{"compound": "In₄GaAl₃P₈", "space_group": "P4̄m2, tetragonal", "method": "LDA", "theoretical smallest direct gap [eV]": 1.229}
{"compound": "BaSO₃", "space_group": "P2₁/m, monoclinic", "method": "PET-OMAD-S (machine-learned potential)", "bulk modulus [GPa]": 51}
{"compound": "Pd₃In", "space_group": "Pm3̄m, cubic", "system": "+2% uniaxial strain along [001]", "method": "r²SCAN", "remark": "without LO-TO splitting", "top optical phonon [cm-1]": 196}
{"compound": "scheelite LuNbO₄", "method": "HSE06", "energy of formation [eV/atom]": -3.26}
{"compound": "Sr2GaO4", "space_group": "I4/mmm", "system": "on the lattice of Sr2AlO4", "method": "GGA-PBEsol", "remark": "doubtful: the average over energy may be far from the value at the Fermi level itself, and can even change the other way", "density of states within about 0.2 eV of the Fermi level [states/eV per atom]": 1.321}
{"compound": "Nb₂Rh₂In", "space_group": "I4/mmm, tetragonal", "method": "HSE06", "remark": "doubtful: it relaxed to a cell whose proportions differ from the given one's by over 8%", "density of states within about 0.4 eV of the Fermi level [states/eV per atom]": 0.486, "highest zone-centre vibration of the computed cell [cm⁻¹]": 277.2}
{"compound": "Ag₂HgSiSe₃Te", "space_group": "Cm, monoclinic", "system": "+1.5% biaxial strain in the (001) plane", "method": "LDA", "volume [Å³/atom]": 25.9}
{"compound": "ZrReS₂Te₂", "space_group": "P3m1, trigonal", "method": "SCAN+rVV10", "volume [Å³/atom]": 23.8}